Calculated properties

HISS gives the Ga-vacancy pair (GaHf–VO) in ZrHfO4 (space group Pc) (on the O site with 2 Hf + 1 Zr neighbours at a mean 2.11 Å, net spin 1 μB at charge 0 and 0 μB at charge -1) (remark: one charge is never the lowest (negative U); such values missed their lab check) a classical (Franck-Condon) emission energy for radiative electron capture at charge 0 of 0.80 eV and a vertical optical ionization energy, electron to the conduction band, initial charge state -1 of 4.36 eV.
DFT (r2SCAN) predicts that the F-F pair (F_O–F_i) in ZnGaInO4 (space group P2/m) (with its cations ordered, on the O site with 2 Ga + 2 Zn neighbours at a mean 1.99 Å, net spin 1 μB at charge +1 and 0 μB at charge 0) (remark: one charge would lose its carrier to a band; such energies were too low in their lab check) has a classical (Franck-Condon) emission energy for radiative electron capture at charge +1 of 1.54 eV and an E_abs for hole photoemission to the valence band from q = +1 (vertical) of 0.25 eV.
hybrid DFT (HSE06) gives Ta replacing Ga (TaGa) in β-Ga2O3 (space group C2/m) (on the Ga site with 6 O neighbours at a mean 2.00 Å, net spin 0 μB at charge +2 and 1 μB at charge +1) (remark: the host also self-traps holes; such energies were too low in their lab check) an E_em for hole capture at q = +1 (vertical, if radiative) of 2.79 eV.
DD-r2SCAN predicts that the Pt-F pair (Pt_Si–F_i) in Si (net spin 1 μB at charge 0 and 0 μB at charge -1, in a metastable form at charge 0) (remark: such values missed their lab check) has a classical (Franck-Condon) emission energy for radiative electron capture at charge 0 of 0.50 eV, a vertical optical ionization energy, electron to the conduction band, initial charge state -1 of 0.76 eV, an E_em for hole capture at q = -1 (vertical, if radiative) of 0.39 eV and an E_abs for hole photoemission to the valence band from q = 0 (vertical) of 0.65 eV.
HISS predicts that the S-N pair (S_C–N_i) in 4H-SiC (space group P6_3mc) (on the hexagonal site of C, net spin 1 μB at charge 0 and 0 μB at charge -1, in a metastable form at charge 0) (remark: one charge is never the lowest (negative U); such values missed their lab check) has a classical (Franck-Condon) emission energy for radiative electron capture at charge 0 of 1.18 eV, a vertical optical ionization energy, electron to the conduction band, initial charge state -1 of 2.62 eV, an E_em for hole capture at q = -1 (vertical, if radiative) of 1.06 eV and an E_abs for hole photoemission to the valence band from q = 0 (vertical) of 2.50 eV.
HISS gives Ni replacing Zr (NiZr) in baddeleyite (ZrO2) (net spin 2 μB at charge 0 and 1 μB at charge -1) (remark: the same atoms are lower as another defect; a lower electronic state was found; the host also self-traps holes; such values missed their lab check) an E_em for hole capture at q = -1 (vertical, if radiative) of 0.14 eV and an E_abs for hole photoemission to the valence band from q = 0 (vertical) of 3.12 eV.
hybrid DFT (HSE06) predicts that the Al–vacancy pair (AlC–VC) in cubic diamond (C) (net spin 1 μB at charge -2 and 0 μB at charge -3) (remark: an unsure charge correction; such energies were too low in their lab check) has a classical (Franck-Condon) emission energy for radiative electron capture at charge -2 of 1.55 eV, a vertical optical ionization energy, electron to the conduction band, initial charge state -3 of 1.66 eV, an E_em for hole capture at q = -3 (vertical, if radiative) of 3.64 eV and an E_abs for hole photoemission to the valence band from q = -2 (vertical) of 3.75 eV.
HISS gives O on As's site next to a vacancy of As in zinc-blende GaAs (space group F-43m) (net spin 1 μB at charge +1 and 0 μB at charge 0, in a metastable form at charge +1) (remark: one charge is never the lowest (negative U); such values missed their lab check) a classical (Franck-Condon) emission energy for radiative electron capture at charge +1 of 0.68 eV and an E_abs for hole photoemission to the valence band from q = +1 (vertical) of 1.04 eV.
DFT (r2SCAN) gives the N-vacancy pair (NO–VIn) in bixbyite In2O3 (on the In site with 6 O neighbours at a mean 2.19 Å, net spin 1 μB at charge +3 and 0 μB at charge +2) (remark: it has rearranged away from the named sites; one charge is never the lowest (negative U); the same atoms are lower as another defect; one charge would lose its carrier to a band; such energies were too low in their lab check) a classical (Franck-Condon) emission energy for radiative electron capture at charge +3 of 1.34 eV.
HISS predicts that Tc replacing Mg (TcMg) in MgO (net spin 2 μB at charge +3 and 3 μB at charge +2) (remark: such values missed their lab check) has a classical (Franck-Condon) emission energy for radiative electron capture at charge +3 of 6.18 eV and an E_abs for hole photoemission to the valence band from q = +3 (vertical) of 1.63 eV.
DD-r2SCAN predicts that Os on Sn's site in rutile SnO2 (space group P42/mnm) (net spin 0 μB at charge +2 and 1 μB at charge +1, in a metastable form at charge +1) (remark: a lower electronic state was found; such values missed their lab check) has a classical (Franck-Condon) emission energy for radiative electron capture at charge +2 of 1.64 eV, a vertical optical ionization energy, electron to the conduction band, initial charge state +1 of 3.44 eV, an E_em for hole capture at q = +1 (vertical, if radiative) of 0.55 eV and an E_abs for hole photoemission to the valence band from q = +2 (vertical) of 2.35 eV.
DD-r2SCAN gives Pt replacing Ga (PtGa) in GaP (net spin 1 μB at charge 0 and 0 μB at charge -1) (remark: the spin is unsure; a lower electronic state was found; such values missed their lab check) a classical (Franck-Condon) emission energy for radiative electron capture at charge 0 of 1.20 eV, a vertical optical ionization energy, electron to the conduction band, initial charge state -1 of 1.60 eV, an E_em for hole capture at q = -1 (vertical, if radiative) of 0.76 eV and an E_abs for hole photoemission to the valence band from q = 0 (vertical) of 1.15 eV.
HISS predicts that Cu on Y's site in cubic Y2O3 (space group Ia-3) (on the Y site with 6 O neighbours at a mean 2.28 Å, net spin 1 μB at charge -1 and 0 μB at charge -2) (remark: it has rearranged away from the named sites; such values missed their lab check) has a classical (Franck-Condon) emission energy for radiative electron capture at charge -1 of 0.62 eV and a vertical optical ionization energy, electron to the conduction band, initial charge state -2 of 4.01 eV.
hybrid DFT (HSE06) predicts that C replacing O (CO) in hexagonal La2O3 (net spin 1 μB at charge +5 and 0 μB at charge +4, in a metastable form at charge +4) (remark: one charge is never the lowest (negative U); an unsure charge correction; the host also self-traps holes; such energies were too low in their lab check) has an E_em for hole capture at q = +4 (vertical, if radiative) of 0.82 eV and an E_abs for hole photoemission to the valence band from q = +5 (vertical) of 3.95 eV.
hybrid DFT (HSE06) gives the P-vacancy pair (PGe–VGe) in zinc-blende SiGe (an ordered alloy, net spin 1 μB at charge 0 and 0 μB at charge -1) (remark: the same atoms are lower as another defect; it has rearranged away from the named sites; such energies were too low in their lab check) a classical (Franck-Condon) emission energy for radiative electron capture at charge 0 of 0.35 eV, a vertical optical ionization energy, electron to the conduction band, initial charge state -1 of 0.85 eV, an E_em for hole capture at q = -1 (vertical, if radiative) of 0.25 eV and an E_abs for hole photoemission to the valence band from q = 0 (vertical) of 0.74 eV.
hybrid DFT (HSE06) gives the W-vacancy pair (WHf–VHf) in m-HfO2 (net spin 2 μB at charge +2 and 1 μB at charge +1) (remark: the same atoms are lower as another defect; the pair isn't bound at some charges; such energies were too low in their lab check) a classical (Franck-Condon) emission energy for radiative electron capture at charge +2 of 3.16 eV.